DFT results

monoclinic ordered Sn0.2Ge0.8Te(0 1 0) (space group Cm, no. 8), 8.4 Å thin film
functional: rev-vdW-DF2
IP: 4.59 eV

tetragonal Y2IrPt3Al4 (space group P-4m2, no. 115), La atom occupying an Y lattice site, 1 out of 8
functional: HISS
density of electronic states g(E) within roughly 0.4 eV on either side of the Fermi level: 0.422 states/eV per atom

orthorhombic Ag2Cu3NiSn2 (space group Pmm2, no. 25), neutral antisite Cu on the Sn sublattice (site 1 of 2), 32-atom supercell
functional: PBEsol
density of electronic states g(E) within roughly 0.4 eV on either side of the Fermi level: 0.389 states/eV per atom

hexagonal ZrZn3(0001) (space group P6_3/mmc, no. 194), 6.5 Å thin film
functional: PBEsol
WF: 4.08 eV

triclinic TiSn2PtSe8 (space group P1, no. 1), neutral Sn vacancy (site 2 of 2), 24-atom supercell, elemental reference states
functional: HSE06
remark: doubtful: it includes the strain energy of another functional's geometry
ΔEf: 1.97 eV

ThPt2B2C (space group I4/mmm), (100) surface, 3.8 Å film
functional: r²SCAN+SOC
remark: doubtful: it includes the strain energy of another functional's geometry
surface energy γ: 1.93 J/m2

cubic Ba2CaRuO6(1 1 0) (space group Fm-3m, no. 225), 11.7 Å thin film
functional: PBEsol+DMFT
remark: not the ground state
calculated energy gap: 0.00 eV

ScAgP2Se6, Te atom occupying a Se lattice site in a sheet, 1 out of 18
functional: LDA
IP: 5.79 eV

chalcopyrite AgAlS2 (space group I-42d), Sn substituting for Ag, 1 in 8
functional: HSE06
calculated ε(lowest unoccupied) − ε(highest occupied): 0.000 eV

orthorhombic Ti2Pd3 (space group Cmcm, no. 63)
functional: PBEsol
density of electronic states g(E) within roughly 0.4 eV on either side of the Fermi level: 0.920 states/eV per atom

orthorhombic BaTa6O16 (space group Amm2, no. 38), P atom occupying an O lattice site (site 4 of 10), 1 out of 32
functional: HSE06
calculated widest gap in the density of states around EF: 1.919 eV
calculated ε(lowest unoccupied) − ε(highest occupied): 1.919 eV
net spin magnetic moment per cell: 1 μB
largest atomic spin magnetic moment: 0.491 μB

double perovskite strontium aluminum niobate, As atom occupying an O lattice site, 1 out of 24
functional: DD-RSH-CAM
remark: doubtful: the run may have ended in a false, metastable or unconverged electronic or spin state
calculated widest gap in the density of states around EF: 2.553 eV
calculated ε(lowest unoccupied) − ε(highest occupied): 0.000 eV
largest atomic spin magnetic moment: 0.376 μB

SrPt2Ge (space group P63/mmc), (10-10) surface, 11.3 Å film
functional: r2SCAN
mean nearest-neighbour (NN) spacing: 2.667 Å
film thickness measured between the outermost atomic centers: 9.875 Å
shortest nearest-neighbor distance: 2.482 Å

tetragonal TaS2 (tantalum disulfide) (space group P4_2/mnm, no. 136)
functional: MS1
density of electronic states g(E) within roughly 0.4 eV on either side of the Fermi level: 0.470 states/eV per atom

triclinic Zr2Ti3CrN6 (space group P-1, no. 2)
functional: r2SCAN
a-axis length: 3.086 Å
b: 5.309 Å
c-axis length: 8.102 Å

monoclinic La6AsP2Se3 (space group C2/m, no. 12), neutral antisite P on the Se sublattice (site 1 of 2), 36-atom supercell
functional: r2SCAN
mean radial displacement of the defect's first coordination shell (positive outward): -0.084 Å
largest displacement magnitude among host-lattice atoms: 0.089 Å